Simulation summary

diffusion of the Mo self-interstitial along the (112)[1-10] symmetric tilt grain boundary in C11b MoSi2 by r²SCAN (remark: not checked against measurements) → segregation energy from the same defect in bulk MoSi2 (negative if bound) -5.93 eV